crystal & space group & experiment & functional & bulk modulus [GPa] \\
\hline
rhombohedral Al$_{4}$NP$_{2}$As & R3m & - & PBE & 86 \\
Ca4HfO6 & R-3c & - & SevenNet-0 (machine-learned potential) & 86 \\
trigonal YScInN$_{3}$ & P3m1 & - & SevenNet-l3i5 (machine-learned potential) & 180 \\
CoNiCu & I4mm & - & EAM (force field) & 157 \\
hexagonal Ge$_{3}$Sn & P$\bar{6}$m2 & - & MACE-MPA-0 (machine-learned potential) & 60 \\
hexagonal SiGe & P$\bar{6}$m2 & - & PBEsol & 81 \\
rhombohedral Mg$_{6}$TeSO$_{12}$ & R$\bar{3}$ & - & SevenNet-l3i5 (machine-learned potential) & 138 \\
β-Co & - & bulk modulus 187 GPa (fcc) & SevenNet-0 (machine-learned potential) & 122 \\
monoclinic TiSiN$_{2}$O & Cc & - & PBE & 112 \\
cubic RhCuAl$_{2}$ & Fm$\bar{3}$m & - & MACE-MPA-0 (machine-learned potential) & 166 \\
tetragonal MgHgS$_{2}$ & P$\bar{4}$m2 & - & PBEsol & 59 \\
orthorhombic NbRuIrCo & Pmmm & - & MACE-MPA-0 (machine-learned potential) & 280 \\